First-principles data

The phosphorus–nitrogen complex (P_C–N_C) in 4H-carborundum (P6_3mc) (4H polytype, charge +1, spin 1/2, on the hexagonal site of C and the hexagonal site of C, about C1 symmetry, nucleus: Si with 4 C at 1.87 to 1.89 Å, 2.76 Å from the atom with the most spin) was studied in hybrid DFT (HSE06) (remark: sensitive to the k-mesh; the isotropic part lacks core polarization), where its smallest-magnitude principal value of the ²⁹Si hyperfine tensor equals -27.1 MHz, its ²⁹Si A-tensor principal component of second-largest magnitude equals -27.3 MHz and its ²⁹Si HF tensor principal value Aii (largest in magnitude) equals -30.5 MHz.
Within DFT (r2SCAN), interstitial hydrogen (H_i) diffusion in hafnium(IV) oxide (HfO2) (Pca2_1) (path: the lowest for long-range travel along one line, charge +1) (remark: a rival form or path lies close; not checked against measurements) is found to have a migration volume (positive if pressure raises the barrier) of 0.4 Å^3, a ∂Em/∂ε_biax in the (001) plane, tensile strain positive of -43 meV/% and a dE_m/dε (uniaxial stress ∥ [100], tensile ε > 0) of -15 meV/%.
Within HSE06 ΔSCF on r2SCAN+rVV10 geometries, a Cl atom (bonded to In) of intact adsorbed InCl3 on bare non-crystalline InGaZnO4 (coverage 0.86 × 10¹⁴ cm⁻²) (remark: its lab check passed, but had no case like this; one small patch, and a learned potential made the glass) is found to have a Cl 2p3/2 core ionization energy (relative to the vacuum level of the surface with no adsorbate, calibrated using one experimental peak) of 204.20 eV.
Within optB88-vdW//rev-vdW-DF2, MoO(NH2)(OH)* on the Mo/N-terminated β-Mo2N(001) surface (remark: the same calculation in rev-vdW-DF2 missed its lab check) is found to have a reaction energy to form it from solid molybdenum and gaseous NH3, H2O and H2 of -3.16 eV.
Within DFT (PBEsol), Cl at the coincidence interface of Cu(111) with N-terminated wurtzite AlN(000-1) (one solute atom per 0.72 nm², matched at 13:9 surface cells, rotated by 13.9°, AlN strained by -2.2% and -2.2%) (remark: the same calculation in r2SCAN missed its lab check; an idealized interface, with no sites tried inside the AlN; the fracture surfaces are metastable; the conductor would break within itself first) is found to have a solute-induced change in the work of separation per solute atom in the Rice-Wang model, solute on the Cu side after fracture (negative = embrittling) of -2.47 eV.
Within LAK on r2SCAN geometries, a Ga atom (bonded to 4 O at 1.83 to 1.88 Å) in amorphous In-Ga-Zn oxide (In:Ga:Zn = 1:1:4) (defect-free, quenched sample 4) (remark: such values missed their lab check; a learned potential made the glass) is found to have a C_Q (e²qQ/h) of ⁷¹Ga of -15.7 MHz.
atomic P on the Si-terminated MnP-type RhSi(011) surface (axes b < a < c, 1.3 P atoms/nm², most stable site) was studied in r2SCAN+rVV10 on rescaled rev-vdW-DF2 geometries (remark: the same calculation in rev-vdW-DF2 missed its lab check on pure metals), where its P chemisorption energy (gas ref. PH3 − 3/2 H2, exothermic negative) equals -0.95 eV.
Within rev-vdW-DF2, the reaction Ti(CH3)* → Ti* + CH3* on N/Ti-terminated TiN(100) (remark: this method missed its lab check) is found to have an activation barrier relative to the adsorbed reactant of 1.17 eV.
The reaction Ru(EtCp)(NC4H4) → C11H12NRu* + H* (by C-H scission; Ru(EtCp)(NC4H4) = (ethylcyclopentadienyl)(pyrrolyl)ruthenium) on clean (001) surface of C54-TiSi2 (1.57 nm² surface unit cell) was studied in r2SCAN+rVV10 (remark: the slab has a lower form), where its Bader charge on the reacting Ti atom in the transition state equals 1.39 e, its Bader charge on the reacting C atom in the transition state equals -0.43 e and its Bader charge on the reacting H atom in the transition state equals -0.16 e.
Within r2SCAN+rVV10, Zn-doped monoclinic HfO2 (P21/c) with Zn on 9.38% of cation sites and charge-compensating vacancies on 4.69% of O sites (σ = 0, single SQS configuration, Hf29Zn3O61) is found to have a mean static k value at fixed strain of 16.9, a smallest principal static relative permittivity, strain-clamped of 14.9, an intermediate principal clamped static permittivity ε^S of 17.7 and a highest principal static k value at fixed strain of 18.0.
the reaction SiH3SiH2SiH2* → SiH3SiH2* + SiH2* on Si-terminated CoSi2(111) was studied in rev-vdW-DF2 (remark: this method missed its lab check; a pose with a barely broken bond is lower), where its activation barrier relative to the adsorbed reactant equals 0.23 eV.
Within B2GP-PLYP-D3(BJ)//ωB97X-D3(BJ), the gas-phase dissociation CuF(dmap) → Cu(dmap) + F (dmap: 1-dimethylamino-2-propoxo) (remark: not checked against measurements) is found to have a bond dissociation energy (BDE) at 0 K of 3.93 eV.
the aqueous cleavage of the Ge-O bond of Ge(OH)3-OSi(OH)3 (a cluster model of SiGe's oxide) by HF2⁻ (3 further explicit waters, etchant at 1 mol/L, associative path) was studied in PBE0-D3(BJ)/SMD//B3LYP-D4 (remark: this method missed its lab check; the change with temperature is unreliable), where its log10 of the pseudo-first-order Eyring rate constant per bond in s⁻¹ at 80 °C and 1 mol/L etchant equals 8.0.
the aq. reaction producing Si(NH2)(SiH3)3 + H2 from NH3 + SiH(SiH3)3 (purely implicit solvation in pure water, undissociated molecules at 1 M) was studied in DLPNO-CCSD(T)/CBS//B3LYP-D4 plus ωB97M-V/SMD solvation (remark: checked against only a few measurements), where its change in Gibbs energy on reaction at 25 °C equals 2.4 kJ/mol.
Within r2SCAN+rVV10, an unsupported w-AlN(0001) film (P6_3mc, 6 cation layers) (2×2 cell, adsorbates: OH⁻ (positive face) and H⁺ (negative face), coverage 3 per 33 Å² on each face) (remark: not checked against measurements) is found to have an average bond length d_avg of N coordinated to 3 metal atoms at the surface with negative polarization charge of 1.81 Å, a ⟨q_Bader⟩ of N bound to 3 cations at the P− face of -2.36 e, an average M–(μ_3-NH) bond length at the P− surface of 1.90 Å and an average QTAIM charge of NH with 3 cation neighbors at the surface with negative polarization charge of -1.63 e.
Within harmonic transition-state theory on RPBE//rev-vdW-DF2, the reaction Ni(Me-amd)2* → Ni(CH3NC(CH2)NCH3)(Me-amd)* + H* on Si-terminated NiSi2(111) (Me-amd: N,N'-dimethylacetamidinate) is found to have a log10 of the forward rate constant in s⁻¹ at 200 °C of 0.6, a log10 of the forward rate constant in s⁻¹ at 300 °C of 2.6, a log10 of the forward rate constant in s⁻¹ at 400 °C of 4.0, a log10 of the reverse rate constant in s⁻¹ at 300 °C, per site at unit coverages of 5.2 and a log10 of the reactive uptake coefficient per gas-surface collision at T = 300 °C of -3.2.
MeCHO adsorbed on amorphous SiO2 with 4.1 F per nm² (0.69 intact molecules per nm²) was studied in RPBE-D3//r2SCAN+rVV10 (remark: not checked against measurements; one small patch, and a learned potential made the glass; the surface is metastable, as it has a lower form; at best metastable, as a reacted form is lower in r2SCAN+rVV10), where its adsorption energy, defined as E(adsorbate/surface) − E(surface) − E(free adsorbate) equals -0.33 eV.
the 6-cation-layer brookite TiO2(100) slab in vacuum (indexing cell: 9.2 × 5.4 × 5.1 Å, surface substitution: 3 O by 2 N, substitutions per face: 1 per 28 Å² cell) was studied in r2SCAN+rVV10 (remark: the same calculation in HSE06 missed its lab check; the k-mesh can miss a band edge), where its bulk-referenced ionization potential (average of the two surfaces) equals 6.70 eV.
Within rev-vdW-DF2, Zr(CH2)(CH3) adsorbed on Si-terminated ZrSi2(021) (axes c < a < b) is found to have a shortest adsorbate-to-substrate Zr–Si bond distance of 2.58 Å, a shortest Zr(adsorbate)–Zr(surface) bond length of 3.34 Å, a shortest adsorbate-to-substrate C–Si bond distance of 1.89 Å, a shortest adsorbate-to-substrate C–Zr bond distance of 2.54 Å, a shortest adsorbate-to-substrate H–Zr bond distance of 2.31 Å and a largest Zr-C bond length inside the adsorbate of 2.28 Å.
A surface Rh atom (bonded to 9 Rh, and to N of the adsorbate; 0.1 Å above the adsorbate-free surface's top heavy atom; one of 2 alike) beside intact adsorbed NH2 on pristine Rh(111) (coverage 1.01 × 10¹⁴ cm⁻²) was studied in RPBE ΔSCF on r2SCAN+rVV10 geometries, where its Rh 3d5/2 binding energy (referenced to the Fermi level, calibrated to one measured line) equals 307.13 eV and its Rh 3d5/2 chemical shift referenced to the substrate's own Rh 3d5/2 line equals -0.09 eV.
a substrate-free ZrO2 film 6 cation layers thick, cut parallel to the (001) plane of the tetragonal P42/nmc crystal (Miller indices referred to a 3.6 × 3.6 × 5.2 Å cell, 2 HF adsorbed per 26 Å² surface cell on each side) was studied in r2SCAN on r2SCAN+rVV10 geometries (remark: not checked against measurements), where its bulk energy of the parent phase with respect to monoclinic P21/c bulk equals 79.8 meV per cation.
gaseous Ir(C5Me5)(chd) (chd: 1,3-cyclohexadiene) was studied in ωB97M-V//PBE0-D3(BJ), where its ground-state spin multiplicity, M = 2S + 1 equals 1.
MoCl5 on a Si(100)-(2×1) slab whose dimer atoms each carry one H (0.85 intact molecules per nm²) was studied in r2SCAN+rVV10 (remark: the gap nearly closes, so it's sensitive to the cell and method), where its energy cost of deforming the surface to its adsorbed geometry equals 0.10 eV, its adsorbate preparation energy equals 0.21 eV, its interaction energy of the strained adsorbate and surface in the distortion/interaction analysis equals -1.05 eV, its ΔEc,nl on adsorption (nonlocal dispersion term) equals -0.46 eV, its change in vibrational zero-point energy (ZPE) due to adsorption equals 0.01 eV and its ω_max of the adsorbate (harmonic) equals 430 1/cm.
a short-circuited Rh(111)/wurtzite AlN(0001)/Rh(111) capacitor (MFM stack with abrupt interfaces, single-domain FE of 8 cation layers, FCC rhodium strained to the FE lattice, first layer at the contact with P directed away from the metal) was studied in r2SCAN+rVV10 (remark: not checked against measurements), where its mean cation Bader charge q_Bader in cation plane 1 equals 2.39 e, its mean cation Bader charge q_Bader in cation plane 2 equals 2.40 e, its mean cation Bader charge q_Bader in cation plane 3 equals 2.40 e, its mean cation Bader charge q_Bader in cation plane 4 equals 2.40 e, its mean cation Bader charge q_Bader in cation plane 5 equals 2.40 e and its mean cation Bader charge q_Bader in cation plane 6 equals 2.40 e.
A Ga atom (bonded to 4 O; 3.42 Å from the defect) at interstitial H (charge -1; as H on metal; nearest metals In at 1.8 Å, Zn at 2.0 Å, In at 2.8 Å, Ga at 2.9 Å and Zn at 3.2 Å) in amorphous 1:3:2 indium-gallium-zinc oxide was studied in DFT (r2SCAN) (remark: not checked against measurements; a learned potential made the glass; usually not the lowest form at this charge; without the cell's charged background, about 0.2 eV higher per unit of positive charge; with the core hole its sign may differ), where its Ga 1s binding energy shift in the initial-state approximation, relative to the Ga mean in the pristine film equals 0.11 eV and its initial-state Ga 1s core-level shift (CLS) from the same atom's binding energy in the pristine structure equals -0.07 eV.
Within ωB97M-V//r2SCAN+rVV10, the reaction AlI2* + F* + HI(g) → AlI3* + HF(g) at the added Al atom (originally bonded to 5 F) on α-AlF3(01-12) with one extra AlF3 formula unit (surface unit cell of 1.92 nm²) (remark: not checked against measurements; a state may be metastable) is found to have a ΔE_uptake of the ligand of 0.57 eV.
Within RPBE//rev-vdW-DF2, SiH3N(CH3)2* → N(CH3)2* + SiH3* on Si-terminated IrSi(011) (b < a < c) (remark: not checked against measurements; a pose with a barely broken bond is lower) is found to have an energy of reaction with all species adsorbed separately of -0.98 eV.
GaN (wurtzite), Sc content 50% of cation sites ((0001) film, εxx = εyy = -2%, single SQS cell (Ga24Sc24N48)) was studied in DFT (r2SCAN) (remark: not checked against measurements), where its squared thickness-mode coupling factor k_t² equals 9.4 %.
gaseous Ga(OEt)3⁺ (doublet, cation of: triethoxogallium) was studied in ωB97X-D3(BJ), where its length of the shortest bond between central Ga and ligand O equals 1.728 Å, its longest Ga–O distance from the central atom to a ligand equals 1.964 Å, its smallest O–Ga–O bond angle equals 98 deg and its largest O–Ga–O bond angle equals 157 deg.
Within DFT (LDA), substoichiometric polar Pca2_1 Hf0.5Zr0.5O2 with uncompensated oxygen vacancies occupying 1.56% of the O sublattice (biaxially strained (0%) (001) film, one Hf16Zr16O63 special quasi-random supercell, monodomain state, direction 1 the long axis and direction 3 the polar axis, with P measured from fluorite) (remark: not checked against measurements) is found to have a piezoelectric coefficient e33 of -1.80 C/m2, a piezoelectric coefficient e31 of -1.17 C/m2, a piezoelectric coefficient e32 of -1.51 C/m2, a piezoelectric coefficient e15 of -0.15 C/m2 and a piezoelectric coefficient e24 of 0.74 C/m2.
the second transition state in the aqueous cleavage of the Ta-N bond of TaO(OH)2-NHTaO(OH)2 (a cluster model of the oxidised surface of a nitride of Ta) by HF with H3O⁺ (3 further explicit waters, etchant at 1 mol/L, its parts already together, a path on which the metal first binds the new group; at this point: Ta-N breaks) was studied in ωB97M-V/SMD//B3LYP-D4, where its bond order (Wiberg) of the Ta–N linkage to the departing fragment equals 0.06, its IAO charge on the central Ta atom equals 2.09 e and its IAO charge on the leaving N equals -0.91 e.
Cu on Mg's site in MgAl2O4 spinel (Fd-3m) was studied in r2SCAN with HSE06 band edges (remark: the carriers may be the host's own; a charge may not be stable; a further charge may be stable; this method missed its lab check), where its maximum stable charge state equals 2 e.